Calculated properties

Nb2Co3Cu (R-3m, rhombohedral) by SevenNet-0 (machine-learned potential) → bulk modulus K 209 GPa